Calculated properties

DFT-PBEsol gives YRh2NiB [P4/mmm] (+1% uniaxial strain along [100]) (remark: without LO-TO splitting) a highest phonon wavenumber at q = 0 (without LO–TO splitting) of 555 1/cm.